DFT results

association complex formed by Ta(CH3)3Cl2 and Zn(C2H5)2 in the gas phase before they exchange ligands to yield Ta(C2H5)(CH3)2Cl2 and Zn(C2H5)(CH3), multiplicity = 1 by PW6B95-D3(BJ)//ωB97X-D3(BJ) (remark: not checked against measurements) → enthalpy at 298 K relative to the separated reactants -20.6 kJ/mol
reactant adduct in the vapor-phase protolysis step RuClF4 + HCl → RuCl2F3 + HF, spin quartet by PW6B95-D3(BJ)//ωB97X-D3(BJ) (remark: not checked against measurements) → enthalpy at 298 K relative to the separated reactants -49.6 kJ/mol
product complex of the gas-phase abstraction Pt(CH3)3Cp + F → Pt(CH2)(CH3)2Cp + HF, doublet state by PW6B95-D3(BJ)//ωB97X-D3(BJ) (remark: not checked against measurements) → enthalpy at 298 K relative to the separated reactants -177.5 kJ/mol
reactant adduct in the vapor-phase protolysis step Ti(NH2)3Cl + NH3 → Ti(NH2)4 + HCl, multiplicity = 1 by PBE0-D3(BJ)//ωB97X-D3(BJ) (remark: not checked against measurements) → enthalpy at 298 K relative to the separated reactants -36.5 kJ/mol
the reactant complex of the gas-phase abstraction Ru(acac)3 + OH → Ru(CH3C(O)CHC(CH2)O)(acac)2 + H2O, triplet; acac: acetylacetonate by ωB97M-V//ωB97X-D3(BJ) (remark: not checked against measurements) → enthalpy at 298 K relative to the separated reactants -40.4 kJ/mol
reactant complex of the gas-phase protolysis Pt(CH3)2(cod) + (CH3)2NNH2 → Pt(CH3N(CH3)NH)(CH3)(cod) + CH4, singlet; cod: 1,5-cyclooctadiene by r2SCAN-D4//ωB97X-D3(BJ) (remark: not checked against measurements) → enthalpy at 298 K relative to the separated reactants -28.6 kJ/mol
the reactant complex of the gas-phase abstraction Ni(EtCp)2 + F → Ni(cyclo[C(CHCH3)CHCHCHCH])(EtCp) + HF, doublet by PW6B95-D3(BJ)//ωB97X-D3(BJ) (remark: not checked against measurements) → enthalpy at 298 K relative to the separated reactants -207.4 kJ/mol
product complex of the gas-phase ligand exchange Cu(acac)2 + AlI3 → Cu(acac)I + Al(acac)I2, doublet; acac: acetylacetonate by ωB97M-V//ωB97X-D3(BJ) (remark: not checked against measurements) → enthalpy at 298 K relative to the separated reactants -191.6 kJ/mol
product-side complex on the gas-phase ligand-exchange pathway from IrCl(CO)3 + AlI3 to IrI(CO)3 + AlClI2, multiplicity = 1 by r2SCAN-D4//ωB97X-D3(BJ) (remark: not checked against measurements) → enthalpy at 298 K relative to the separated reactants -112.6 kJ/mol
reactant adduct in the vapor-phase protolysis step TaH3F2 + H2 → TaH4F + HF, multiplicity = 1 by r2SCAN-D4//ωB97X-D3(BJ) (remark: not checked against measurements) → enthalpy at 298 K relative to the separated reactants -5.2 kJ/mol
reactant complex of the gas-phase protolysis Al(CH3CH(CH3)O)(CH3)2 + CH3OH → Al(CH3CH(CH3)O)(CH3O)(CH3) + CH4, multiplicity = 1 by PW6B95-D3(BJ)//ωB97X-D3(BJ) (remark: not checked against measurements) → enthalpy at 298 K relative to the separated reactants -80.5 kJ/mol
reactant complex of the gas-phase reaction Hf(MeCp)2(CH3)2 + Si(OH)2(OSiH3)2 → Hf(OSi(OH)(OSiH3)2)(MeCp)2(CH3) + CH4, singlet; second reactant: a molecular model of a geminal silanol; surface modeled: silica by ωB97M-V//ωB97X-D3(BJ) (remark: not checked against measurements) → enthalpy at 298 K relative to the separated reactants -31.4 kJ/mol
product-side complex on the gas-phase ligand-exchange pathway from MoOCl3 + Zn(C2H5)2 to MoO(C2H5)Cl2 + Zn(C2H5)Cl, doublet state by PBE0-D3(BJ)//ωB97X-D3(BJ) (remark: not checked against measurements) → enthalpy at 298 K relative to the separated reactants -160.3 kJ/mol
product complex for the gas-phase protonolysis reaction Ta(CH3O)3(OH)2 + H2O → Ta(CH3O)2(OH)3 + CH3OH, multiplicity = 1 by PBE0-D3(BJ)//ωB97X-D3(BJ) (remark: not checked against measurements) → enthalpy at 298 K relative to the separated reactants -34.1 kJ/mol
product-side complex on the gas-phase ligand-exchange pathway from TaBr5 + GeH4 to TaHBr4 + GeH3Br, multiplicity = 1 by r2SCAN-D4//ωB97X-D3(BJ) (remark: not checked against measurements) → enthalpy at 298 K relative to the separated reactants 31.1 kJ/mol
reactant complex of the gas-phase reaction Ru(cyclo[CHCHCHCHN])(EtCp) + Si(NH2)4 → Ru(cyclo[CHCHCHCHN])(NH2) + Si(NH2)3(cyclo[C(CH2CH3)CHCHCHCH]), singlet; second reactant: a molecular model of an amino group; surface modeled: silicon nitride by PBE0-D3(BJ)//ωB97X-D3(BJ) (remark: not checked against measurements) → enthalpy at 298 K relative to the separated reactants -28.1 kJ/mol